Calculations on the reaction in which H<sub>2</sub>O<sub>2</sub> oxidizes the Si-Si bond of the silicon model cluster SiH<sub>2</sub>(OH)-SiF<sub>3</sub> in water (stepwise oxidative pathway, 1 M etchant, 3 added explicit waters) with r2SCAN-D4/SMD//B3LYP-D4 (remark: this method missed its lab check) yield a reactant-complex free energy at 25 °C, referenced to the free reactants of 17.3 kJ mol⁻¹, a ΔG at 25 °C from the separated reactants to the first transition state (Si–O bond formation with hydrogen transfer) of 9.0 kJ mol⁻¹, an intermediate Gibbs free energy w.r.t. reactants at infinite separation (unbroken bond, 25 °C) of 10.7 kJ mol⁻¹, a G(TS2) − G(separated reactants) for Si–O bond making, Si–Si and O–O bond breaking and H transfer at 25 °C of 1.0 kJ mol⁻¹ and a G(product complex) − G(separated reactants) at 25 °C of -562.0 kJ mol⁻¹.

With ωB97M-V/SMD//B3LYP-D4 with no outer waters, we obtain for [Ag(C<sub>3</sub>H<sub>2</sub>O<sub>4</sub>)(H<sub>2</sub>O)<sub>2</sub>]⁻(aq) (roughly seesaw, singlet, ligand bound by 2 carboxyl O; ligand, in any protonation state: malonate) a lowest silver–carboxyl oxygen Wiberg bond order of 0.05, a largest Wiberg bond index between Ag and a carboxyl O of the ligand of 0.18, a minimum Ag–water Wiberg bond order of 0.04 and a max. WBI(Ag–OH2) of 0.15.

With r2SCAN ΔSCF on r2SCAN+rVV10 geometries, we obtain for a surface Ru atom (bonded to 9 Ru, and to F of the adsorbate; 1.2 Å below the adsorbate-free surface's top heavy atom) beside reacted hexafluorobutadiene (split into F (on Ru) and C4F5 (on O and Ru)) on Ru(0001)-(2×2) with 0.25 ML of O in hcp sites (coverage 0.99 × 10¹⁴ cm⁻²) (remark: its lab check passed, but had no case like this; other products may be lower) an E<sub>B</sub>(Ru 3d5/2) (E<sub>F</sub> = 0, calibrated to one experimental line) of 279.70 eV, a Ru 3d5/2 CLS relative to the substrate component of -0.29 eV, an initial-state Ru 3d5/2 chemical shift referenced to the substrate signal of -0.25 eV and a final-state component of the Ru 3d5/2 CLS (referenced to the substrate line) of -0.04 eV.

With LAK on r2SCAN geometries, we obtain for an O atom (neighbours Ga at 1.86 Å (which has 4 O), Ga at 1.89 Å (4 O), Ga at 2.20 Å (4 O); 1.62 Å from the defect) at an O vacancy (charge +1; the missing O was bonded to 3 Ga; nearest metals Ga at 1.6 Å, Ga at 1.9 Å, Ga at 2.1 Å, Zn at 3.2 Å and Ga at 3.2 Å) in amorphous Ga-Zn oxide (Ga:Zn = 2:1) (remark: not checked against measurements; a learned potential made the glass; this form is never the stable one in HSE06) a ¹⁷O isotropic hyperfine coupling constant of -117 MHz, a smallest-magnitude ¹⁷O A-tensor principal component of -102 MHz, a principal ¹⁷O HFCC (middle in magnitude) of -102 MHz and a largest-magnitude principal value of the ¹⁷O hyperfine tensor of -146 MHz.